a-Si95H5 (2.404 g/cm3) | r²SCAN+rVV10 (remark: a learned potential made the glass) | harmonic heat capacity (500 K) 0.842 J/(g K) | harmonic heat capacity (600 K) 0.865 J/(g K)
Mg70Cu30 metallic glass | DFT-r2SCAN (remark: a learned potential made the glass) | harmonic heat capacity (100 K) 0.410 J/(g K) | harmonic heat capacity (150 K) 0.531 J/(g K) | harmonic heat capacity (200 K) 0.592 J/(g K) | harmonic heat capacity (250 K) 0.624 J/(g K) | harmonic heat capacity (300 K) 0.643 J/(g K) | harmonic heat capacity (400 K) 0.664 J/(g K)
amorphous Si47Y31Al22 oxide | r²SCAN+rVV10 (remark: a learned potential made the glass) | harmonic heat capacity (100 K) 0.227 J/(g K) | harmonic heat capacity (150 K) 0.353 J/(g K) | harmonic heat capacity (200 K) 0.455 J/(g K) | harmonic heat capacity (250 K) 0.538 J/(g K) | harmonic heat capacity (300 K) 0.604 J/(g K) | harmonic heat capacity (400 K) 0.698 J/(g K)
Ni75Cu17Si8 metallic glass (at.%) | DFT-r2SCAN (remark: a learned potential made the glass; some cells are partly ordered) | harmonic heat capacity (500 K) 0.424 J/(g K) | harmonic heat capacity (600 K) 0.428 J/(g K)
a-Zr0.45Hf0.34Y0.21O1.68N0.15 | r²SCAN+rVV10 (remark: a learned potential made the glass) | harmonic heat capacity (500 K) 0.424 J/(g K) | harmonic heat capacity (600 K) 0.437 J/(g K)
amorphous Al69Si31 oxynitride with 32% N | r²SCAN+rVV10 (remark: a learned potential made the glass) | harmonic heat capacity (500 K) 0.996 J/(g K) | harmonic heat capacity (600 K) 1.06 J/(g K)
a-C85H15 (2.180 g/cm3) | r²SCAN+rVV10 (remark: a learned potential made the glass) | harmonic heat capacity (500 K) 1.37 J/(g K) | harmonic heat capacity (600 K) 1.56 J/(g K)
a-HfO2–SiO2–ZrO2 (59 mol% HfO2, 30 mol% SiO2, 11 mol% ZrO2) | r²SCAN+rVV10 (remark: a learned potential made the glass) | harmonic heat capacity (100 K) 0.137 J/(g K) | harmonic heat capacity (150 K) 0.207 J/(g K) | harmonic heat capacity (200 K) 0.262 J/(g K) | harmonic heat capacity (250 K) 0.306 J/(g K) | harmonic heat capacity (300 K) 0.339 J/(g K) | harmonic heat capacity (400 K) 0.384 J/(g K)
Fe60Co20Zr6B14 metallic glass (at.%) | DFT-r2SCAN (remark: a learned potential made the glass) | harmonic heat capacity (100 K) 0.232 J/(g K) | harmonic heat capacity (150 K) 0.321 J/(g K) | harmonic heat capacity (200 K) 0.372 J/(g K) | harmonic heat capacity (250 K) 0.403 J/(g K) | harmonic heat capacity (300 K) 0.422 J/(g K) | harmonic heat capacity (400 K) 0.444 J/(g K)
a-(ZnO)0.56(MgO)0.297(Al2O3)0.103(Ga2O3)0.04 | r²SCAN+rVV10 (remark: a learned potential made the glass) | harmonic heat capacity (500 K) 0.713 J/(g K) | harmonic heat capacity (600 K) 0.738 J/(g K)
a-Si0.93Mg0.07O0.25N1.12 | r²SCAN+rVV10 (remark: a learned potential made the glass) | harmonic heat capacity (100 K) 0.177 J/(g K) | harmonic heat capacity (150 K) 0.330 J/(g K) | harmonic heat capacity (200 K) 0.472 J/(g K) | harmonic heat capacity (250 K) 0.596 J/(g K) | harmonic heat capacity (300 K) 0.701 J/(g K) | harmonic heat capacity (400 K) 0.859 J/(g K)
a-C74H19B7 (2.886 g/cm3) | r²SCAN+rVV10 (remark: a learned potential made the glass; the glass is under strong stress) | harmonic heat capacity (500 K) 1.35 J/(g K) | harmonic heat capacity (600 K) 1.57 J/(g K)
amorphous Zr66Sc22Al6Nb6 oxide | r²SCAN+rVV10 (remark: a learned potential made the glass) | harmonic heat capacity (100 K) 0.185 J/(g K) | harmonic heat capacity (150 K) 0.299 J/(g K) | harmonic heat capacity (200 K) 0.389 J/(g K) | harmonic heat capacity (250 K) 0.456 J/(g K) | harmonic heat capacity (300 K) 0.504 J/(g K) | harmonic heat capacity (400 K) 0.564 J/(g K)
Co74Ta10Si16 metallic glass (at.%) | DFT-r2SCAN (remark: a learned potential made the glass; some cells are partly ordered) | harmonic heat capacity (100 K) 0.197 J/(g K) | harmonic heat capacity (150 K) 0.268 J/(g K) | harmonic heat capacity (200 K) 0.307 J/(g K) | harmonic heat capacity (250 K) 0.329 J/(g K) | harmonic heat capacity (300 K) 0.342 J/(g K) | harmonic heat capacity (400 K) 0.356 J/(g K)
a-Si27Sb28Te10Se35 (at.%) | r²SCAN+rVV10 (remark: a learned potential made the glass) | harmonic heat capacity (500 K) 0.294 J/(g K) | harmonic heat capacity (600 K) 0.297 J/(g K)
a-Al2O3–HfO2–SiO2 (75.4 mol% Al2O3, 12.3 mol% HfO2, 12.3 mol% SiO2) | r²SCAN+rVV10 (remark: a learned potential made the glass) | harmonic heat capacity (500 K) 0.855 J/(g K) | harmonic heat capacity (600 K) 0.900 J/(g K)
a-SiO0.69N0.88 | r²SCAN+rVV10 (remark: a learned potential made the glass) | harmonic heat capacity (500 K) 0.961 J/(g K) | harmonic heat capacity (600 K) 1.03 J/(g K)
amorphous Hf67Sr33 oxide | r²SCAN+rVV10 (remark: a learned potential made the glass) | harmonic heat capacity (500 K) 0.345 J/(g K) | harmonic heat capacity (600 K) 0.355 J/(g K)
a-Ge19Te81 (at.%) | r²SCAN+rVV10 (remark: a learned potential made the glass) | harmonic heat capacity (100 K) 0.174 J/(g K) | harmonic heat capacity (150 K) 0.193 J/(g K) | harmonic heat capacity (200 K) 0.201 J/(g K) | harmonic heat capacity (250 K) 0.205 J/(g K) | harmonic heat capacity (300 K) 0.207 J/(g K) | harmonic heat capacity (400 K) 0.210 J/(g K)
a-Si0.7B0.3O0.87N0.65 | r²SCAN+rVV10 (remark: a learned potential made the glass) | harmonic heat capacity (500 K) 1.03 J/(g K) | harmonic heat capacity (600 K) 1.11 J/(g K)
a-(HfO2)0.783(TiO2)0.159(Sc2O3)0.058 | r²SCAN+rVV10 (remark: a learned potential made the glass) | harmonic heat capacity (100 K) 0.126 J/(g K) | harmonic heat capacity (150 K) 0.192 J/(g K) | harmonic heat capacity (200 K) 0.245 J/(g K) | harmonic heat capacity (250 K) 0.285 J/(g K) | harmonic heat capacity (300 K) 0.314 J/(g K) | harmonic heat capacity (400 K) 0.352 J/(g K)
a-(Al2O3)0.481(SiO2)0.237(HfO2)0.148(ZrO2)0.133 | r²SCAN+rVV10 (remark: a learned potential made the glass) | harmonic heat capacity (100 K) 0.187 J/(g K) | harmonic heat capacity (150 K) 0.314 J/(g K) | harmonic heat capacity (200 K) 0.425 J/(g K) | harmonic heat capacity (250 K) 0.515 J/(g K) | harmonic heat capacity (300 K) 0.586 J/(g K) | harmonic heat capacity (400 K) 0.684 J/(g K)
a-Ge36As27P7Te30 (at.%) | r²SCAN+rVV10 (remark: a learned potential made the glass) | harmonic heat capacity (100 K) 0.201 J/(g K) | harmonic heat capacity (150 K) 0.239 J/(g K) | harmonic heat capacity (200 K) 0.257 J/(g K) | harmonic heat capacity (250 K) 0.267 J/(g K) | harmonic heat capacity (300 K) 0.273 J/(g K) | harmonic heat capacity (400 K) 0.279 J/(g K)
a-Ge13Te32Se55 (at.%) | r²SCAN+rVV10 (remark: a learned potential made the glass) | harmonic heat capacity (100 K) 0.198 J/(g K) | harmonic heat capacity (150 K) 0.229 J/(g K) | harmonic heat capacity (200 K) 0.243 J/(g K) | harmonic heat capacity (250 K) 0.251 J/(g K) | harmonic heat capacity (300 K) 0.255 J/(g K) | harmonic heat capacity (400 K) 0.260 J/(g K)
amorphous Sb52Se21Te14S13 | r²SCAN+rVV10 (remark: a learned potential made the glass) | harmonic heat capacity (100 K) 0.189 J/(g K) | harmonic heat capacity (150 K) 0.215 J/(g K) | harmonic heat capacity (200 K) 0.227 J/(g K) | harmonic heat capacity (250 K) 0.233 J/(g K) | harmonic heat capacity (300 K) 0.236 J/(g K) | harmonic heat capacity (400 K) 0.240 J/(g K)
a-Fe60Ge40 | DFT-r2SCAN (remark: a learned potential made the glass; some cells are partly ordered) | harmonic heat capacity (500 K) 0.389 J/(g K) | harmonic heat capacity (600 K) 0.392 J/(g K)
Ni67Si33 metallic glass (at.%) | DFT-r2SCAN (remark: a learned potential made the glass) | harmonic heat capacity (500 K) 0.491 J/(g K) | harmonic heat capacity (600 K) 0.497 J/(g K)
a-ZnO–SnO2–In2O3 (59.5 mol% ZnO, 32.4 mol% SnO2, 8.1 mol% In2O3) | r²SCAN+rVV10 (remark: a learned potential made the glass) | harmonic heat capacity (100 K) 0.193 J/(g K) | harmonic heat capacity (150 K) 0.277 J/(g K) | harmonic heat capacity (200 K) 0.341 J/(g K) | harmonic heat capacity (250 K) 0.388 J/(g K) | harmonic heat capacity (300 K) 0.421 J/(g K) | harmonic heat capacity (400 K) 0.463 J/(g K)
a-Si84C16 (2.512 g/cm3) | r²SCAN+rVV10 (remark: a learned potential made the glass) | harmonic heat capacity (100 K) 0.261 J/(g K) | harmonic heat capacity (150 K) 0.431 J/(g K) | harmonic heat capacity (200 K) 0.563 J/(g K) | harmonic heat capacity (250 K) 0.660 J/(g K) | harmonic heat capacity (300 K) 0.730 J/(g K) | harmonic heat capacity (400 K) 0.818 J/(g K)
a-(Al2O3)0.376(HfO2)0.496(Y2O3)0.128 | r²SCAN+rVV10 (remark: a learned potential made the glass) | harmonic heat capacity (500 K) 0.505 J/(g K) | harmonic heat capacity (600 K) 0.526 J/(g K)
amorphous P14Se86 | r²SCAN+rVV10 (remark: a learned potential made the glass) | harmonic heat capacity (500 K) 0.337 J/(g K) | harmonic heat capacity (600 K) 0.339 J/(g K)
a-(La2O3)0.5(Nb2O5)0.37(Ta2O5)0.13 | r²SCAN+rVV10 (remark: a learned potential made the glass) | harmonic heat capacity (500 K) 0.424 J/(g K) | harmonic heat capacity (600 K) 0.436 J/(g K)